DFT results

r2SCAN predicts that the (100) surface of Tl2Cu2S3 [Pnma] has a surface energy of 0.26 J/m2.
r2SCAN gives a neutral O vacancy (VO) in LaPd₂O₄ [No. 88] (μ_O at the O-rich limit) a formation energy of 2.53 eV.
r2SCAN predicts that Bi₃InO₆ [No. 148] has a shear modulus of 32 GPa and a Young's modulus of 84 GPa.
PBEsol predicts that a dilute Be solute in IrB2 [Pmmn] has a heat of solution of Be of -0.56 eV, a heat of solution of Be at saturation of 0.68 eV and a change of volume by one atom of Be of 1.6 Å³.
r2SCAN gives PbTi₃O₇ [No. 11] a bulk modulus of 151 GPa.
r2SCAN gives Fe8Co2Ga [C2/m] a volume of 11.7 Å³/atom.
As measured, CuAl2 (I4/mcm) has a formation enthalpy of -40.2 kJ/mol, or -0.139 eV/atom (θ). r2SCAN gives C16 CuAl₂ a formation energy of -0.16 eV/atom.
r2SCAN predicts that La4Re6O19 [I23] has a volume of 12.8 Å³/atom.
r2SCAN gives the (110) surface of Sc4Co3Ru [Im-3m] a surface energy of 1.89 J/m2.
r2SCAN gives a (110) slab of In₈Rh(PF₆)₇F₆ [No. 1] (remark: perhaps lowered by a distortion) a surface energy of 0.12 J/m2.
r2SCAN predicts that dolomite-type SrSn(BO3)2 [R-3] has a calculated least direct gap of 5.15 eV.
r2SCAN gives F in an interstitial position (Fᵢ) in MnP-type IrSi [No. 62] a volume that one added F atom takes up of 12.4 Å³ and a change of the cell's net moment with one F atom added of 0.00 μB.
r2SCAN predicts that CoV2Se4 [C2/m] has a bulk modulus of 71 GPa.
r2SCAN+rVV10 predicts that ordered Hf₀.₅Ti₀.₅N [No. 166] has a volume of 10.5 Å³/atom.
r2SCAN predicts that Cd4ZnS5 [R3m] has a calculated least direct gap of 1.61 eV.
r2SCAN+rVV10 predicts that LaPdGa6 [P4/mmm] has a shear modulus of 31 GPa and a Young's modulus of 84 GPa.
r2SCAN predicts that LaMg₂Ni₉ [No. 166] has a spin polarisation of the current, negative for the minority spin of 21 %, a lowest plasma frequency of any direction of 2.74 eV, a highest plasma frequency of any direction of 3.20 eV, a resistivity times mean free path of 16.3 10⁻¹⁶ Ω m², a resistivity times mean free path, along the best axis of 15.2 10⁻¹⁶ Ω m² and a resistivity times mean free path, along the worst axis of 19.0 10⁻¹⁶ Ω m².
r2SCAN predicts that Fe₂CoSn [No. 216] has a largest atomic moment of 2.95 μB, a magnetisation of 1.39 T, a size of the spin polarisation at Fermi level of 62 % and a lead of parallel spins over the best other order of 82 meV per magnetic atom.
an optimally tuned hybrid (PBE-based, with a spin-orbit correction) predicts that ordered ZnSe₀.₇₅S₀.₂₅ [No. 160] has a calculated excess of the least direct gap over the band gap, by the optimally tuned hybrid of 0.00 eV.
r2SCAN+rVV10 gives a neutral Te vacancy in LiCd2InTe4 [I-42m] (Te-rich) a formation energy of 2.42 eV.
When PtAl (P213) is measured, the density is 12.8 g/cm³ (X-ray). r2SCAN gives B20 PtAl [P213] a density of 12.73 g/cm³, an energy above competing phases of -83 meV/atom, a cohesive energy of 5.74 eV/atom and a states at Fermi level of 0.14 per eV per atom.
r2SCAN gives Zr₂ZnIn₃ [No. 109] a shear modulus of 58 GPa and a Young's modulus of 145 GPa.
r2SCAN gives a (022̄1) slab of Hf₂CuAl₃ [No. 166] a work function of 4.08 eV.
r2SCAN predicts that Ag16Hg8Ge7IrO32 [P1] has a calculated band gap of 0.00 eV.
PBE0 predicts that Ag7MgAu8F32 [I422] has a volume of 15.2 Å³/atom.
In the lab, PbTe (Fm-3m) shows a density of 8.16 g/cm³ (300 K) and a cohesive energy of 465 kJ/mol (heats of formation). r2SCAN+rVV10 gives altaite (PbTe) a density of 8.13 g/cm³, an energy above competing phases of -228 meV/atom and a cohesive energy of 3.29 eV/atom.
r2SCAN predicts that F in an interstitial position (Fᵢ) in Sr₆Cu₃N₅ [No. 105] has a volume that one added F atom takes up of 5.8 Å³ and a change of the cell's net moment with one F atom added of 0.91 μB.
r2SCAN predicts that MnGe [No. 123] has a density of 6.95 g/cm³, an energy above competing phases of 128 meV/atom, a cohesive energy of 3.58 eV/atom and a states at Fermi level of 0.56 per eV per atom.
r2SCAN+rVV10 predicts that Sn₁₅ReTe₁₆ [No. 160] has a bulk modulus of 39 GPa.
r2SCAN predicts that CeIrSi₂ [No. 63] has a bulk modulus of 124 GPa.
r2SCAN gives ErZnGe [No. 194] a density of 8.67 g/cm³, an energy above competing phases of -60 meV/atom and a states at Fermi level of 0.14 per eV per atom.
the study of a defect (r2SCAN+rVV10, against HSE06's band edges) gives substitutional Ge on the P site (GeP) in Sr₃P₂ [No. 122] a defect's formation energy in mid-gap, under the growth that favours it of 0.51 eV.